Compound, Symmetry, Case, Method, Result
hexagonal Ti₂Sn, "P6₃/mmc, hexagonal", "(0001)-oriented surface, terminated by a half layer of Ti, with TiSn beneath", r2SCAN, "Ti surface-atom displacement along the outward normal, referenced to the slab center -0.36 angstrom"
half-Heusler TaCoSn, F-43m, "(110) surface, ending in TaCoSn over TaCoSn", r2SCAN, "Ta surface-atom displacement along the outward normal, referenced to the slab center -0.16 angstrom; Co surface-atom displacement along the outward normal, referenced to the slab center -0.14 angstrom; Sn surface-atom displacement along the outward normal, referenced to the slab center 0.23 angstrom"
orthorhombic magnesium silicon phosphide, "Pna2₁, orthorhombic", "(110)-oriented surface, MgP-terminated, with Mg beneath", r2SCAN, "P surface-atom displacement along the outward normal, referenced to the slab center 0.22 angstrom; Mg surface-atom displacement along the outward normal, referenced to the slab center -0.25 angstrom"
tetragonal Ba₂CuSi₂O₇, "P-42₁m, tetragonal", "(201)-oriented surface, terminated by O (out of SiO), with a half layer of O, a half layer of O, SiO, Si (out of SiO) and 2 Ba beneath", r2SCAN, "O surface-atom displacement along the outward normal, referenced to the slab center -0.47 angstrom"